compound & space group & case & functional & remark & result \\
\hline
Cr3Ta4 & I4/mmm & cell parameters taken from Ta4Mo3 & HSE06 & - & density of states N(E) averaged over approximately EF ± 0.2 eV 0.968 states/eV per atom \\
Ni5Zr & Cmmm & - & AM05 & - & density of states N(E) averaged over approximately EF ± 0.2 eV 1.000 states/eV per atom \\
trigonal barium disilicide & P-3m1 & -1.5% equibiaxial strain in (0001) & PBEsol & - & density of states N(E) averaged over approximately EF ± 0.2 eV 0.346 states/eV per atom; avg. Fermi velocity vF 5.960 10⁵ m/s; direction-averaged Drude plasma frequency 4.001 eV; bare in-plane plasma frequency ωp,ab 4.245 eV; ħω_p,c 3.463 eV; (ρλ)_avg over directions 21.33 10⁻¹⁶ Ω m² \\
Ag2Au & I4/mmm & cell parameters taken from Pd2Au & OFR2 & - & density of states N(E) averaged over approximately EF ± 0.2 eV 0.266 states/eV per atom; avg. Fermi velocity vF 12.01 10⁵ m/s \\
AuAs & Cmcm & on the lattice of AuSb & r2SCAN+D4 & - & density of states N(E) averaged over approximately EF ± 0.2 eV 0.459 states/eV per atom; avg. Fermi velocity vF 5.898 10⁵ m/s \\
MoPtAl2 & P4/mmm & -2% biaxial strain in the (001) plane & HSE06 & - & density of states N(E) averaged over approximately EF ± 0.2 eV 0.347 states/eV per atom; avg. Fermi velocity vF 3.725 10⁵ m/s; E_strained − E_unstrained 14.16 meV atom⁻¹; average in-plane normal stress (+ tensile, − compressive) -7.616 GPa \\
AgGaScSn & Pmmm & - & HSE06 & - & density of states N(E) averaged over approximately EF ± 0.2 eV 0.305 states/eV per atom; avg. Fermi velocity vF 8.500 10⁵ m/s; Voigt–Reuss–Hill shear modulus 38.26 GPa; VRH Young's modulus 98.99 GPa; isotropic Poisson ratio (VRH) 0.294; longitudinal sound velocity vl (polycrystalline) 4.259 km s⁻¹ \\
Pd6SbSc & P4/mmm & - & TASK & - & density of states N(E) averaged over approximately EF ± 0.2 eV 0.330 states/eV per atom \\
rock-salt gallium(III) phosphide & Fm-3m & - & LDA & - & density of states N(E) averaged over approximately EF ± 0.2 eV 0.529 states/eV per atom; avg. Fermi velocity vF 8.418 10⁵ m/s \\
Au3Bi2In & I4/mmm & - & LDA & doubtful & density of states N(E) averaged over approximately EF ± 0.2 eV 0.457 states/eV per atom \\
Al7Ru & P4/mmm & - & LDA & - & density of states N(E) averaged over approximately EF ± 0.2 eV 0.396 states/eV per atom \\
delta-WN & P-6m2 & +3.6% shear strain between [1-100] and [11-20] & rMS-RPBEl & - & density of states N(E) averaged over approximately EF ± 0.2 eV 0.507 states/eV per atom; avg. Fermi velocity vF 7.210 10⁵ m/s; E_strained − E_unstrained 10.14 meV atom⁻¹; τ 8.595 GPa \\
AlCdZr2 & P4/mmm & - & LDA (VWN) & - & density of states N(E) averaged over approximately EF ± 0.2 eV 0.693 states/eV per atom; avg. Fermi velocity vF 3.742 10⁵ m/s \\
Mo3Sb2Ta3 & R32 & cell parameters taken from V3Mo3Sb2 & HISS & - & density of states N(E) averaged over approximately EF ± 0.2 eV 0.310 states/eV per atom \\
Hf2HgPt2Zn & C2/m & -0.8% equibiaxial strain in (001) & optB86b-vdW & - & density of states N(E) averaged over approximately EF ± 0.2 eV 0.390 states/eV per atom \\
MgZr2Rh & P4mm & at 1.5 GPa & r²SCAN & - & density of states N(E) averaged over approximately EF ± 0.2 eV 0.456 states/eV per atom; avg. Fermi velocity vF 4.258 10⁵ m/s \\
MoNiTi2 & P4/mmm & - & PBEsol & - & density of states N(E) averaged over approximately EF ± 0.2 eV 0.900 states/eV per atom; avg. Fermi velocity vF 2.973 10⁵ m/s; Voigt–Reuss–Hill shear modulus 49.67 GPa; VRH Young's modulus 136.2 GPa; elastic tensor component C11 253.8 GPa; elastic tensor component C12 166.5 GPa \\
Ga2NP & R3m & +2% uniaxial strain along [1-100] & TASK & - & density of states N(E) averaged over approximately EF ± 0.2 eV 0.037 states/eV per atom \\
Mn3Ni2 & P4/mmm & - & LDA & doubtful & density of states N(E) averaged over approximately EF ± 0.2 eV 1.133 states/eV per atom; spin polarisation in the vicinity of the Fermi level -13.74 %; maximum site-projected spin moment 3.288 μB \\
CaLi2Zn2 & I4/mmm & on the lattice of CaCu2Zn2 & HSE06 & - & density of states N(E) averaged over approximately EF ± 0.2 eV 0.435 states/eV per atom \\
OTiY & P4/nmm & - & r²SCAN & - & density of states N(E) averaged over approximately EF ± 0.2 eV 0.878 states/eV per atom \\
NbTi & Fd-3m & - & HSE12s & - & density of states N(E) averaged over approximately EF ± 0.2 eV 1.579 states/eV per atom; avg. Fermi velocity vF 3.363 10⁵ m/s \\
NiTiZr & P4/nmm & - & HSE03 & - & density of states N(E) averaged over approximately EF ± 0.2 eV 0.770 states/eV per atom \\
V3Zn4 & P6/mmm & - & HISS & - & density of states N(E) averaged over approximately EF ± 0.2 eV 0.461 states/eV per atom \\
Al2AuPt2Ru & P-4m2 & - & r2SCAN+SOC & - & density of states N(E) averaged over approximately EF ± 0.2 eV 0.622 states/eV per atom \\
Ge2InSrZn & Imm2 & - & WC & - & density of states N(E) averaged over approximately EF ± 0.2 eV 0.308 states/eV per atom \\
Cu3GeS4 & I-42m & on the lattice of Ag3GeS4 & SOGGA & - & density of states N(E) averaged over approximately EF ± 0.2 eV 0.733 states/eV per atom \\
titanium ditelluride & P6_3mc & +4.5% equibiaxial strain in (0001) & r2SCAN+D3(BJ) & - & density of states N(E) averaged over approximately EF ± 0.2 eV 0.495 states/eV per atom; E_strained − E_unstrained 26.76 meV atom⁻¹; average in-plane normal stress (+ tensile, − compressive) 3.478 GPa \\
NbRu4TaTi2 & P4/mmm & - & PBEsol & - & density of states N(E) averaged over approximately EF ± 0.2 eV 0.971 states/eV per atom; Voigt–Reuss–Hill shear modulus 76.12 GPa; VRH Young's modulus 207.3 GPa; elastic tensor component C11 360.6 GPa; elastic tensor component C12 177.4 GPa; elastic tensor component C13 211.0 GPa \\
Mg2AuGa3 & Pmm2 & - & HSE12+SOC & doubtful: the k-mesh, or the interpolation on it, may be too coarse & density of states N(E) averaged over approximately EF ± 0.2 eV 0.206 states/eV per atom \\
Cu4GaHf & F-43m & - & revTPSS & - & density of states N(E) averaged over approximately EF ± 0.2 eV 0.564 states/eV per atom \\
EuInLaZn3 & P3m1 & - & PBEsol & - & density of states N(E) averaged over approximately EF ± 0.2 eV 1.349 states/eV per atom; spin polarisation in the vicinity of the Fermi level 37.70 %; Voigt–Reuss–Hill shear modulus 23.75 GPa; VRH Young's modulus 59.72 GPa; elastic tensor component C11 112.1 GPa; elastic tensor component C12 32.25 GPa \\